DFT results

ordered Ta<sub>0.5</sub>Nb<sub>0.5</sub>Mo<sub>2</sub>P<sub>3</sub> [Cm] by DFT-r2SCAN => ΔE<sub>f</sub> -0.81 eV atom⁻¹
In3AlB2N6 [Cm] by LAK => conduction-band effective mass 0.22 m_0
N6 Nb2 Ta3 V1 [P-6], ε = +1% along [0001], all other strain components zero by DFT-PBE => computed VBM–CBM gap 0.00 eV
Cd1 Mg4 O6 Zn1 [P-3m1], uniaxial strain ε = +1% along [11-20] by DFT-PBEsol => atomic volume 10.1 A^3/atom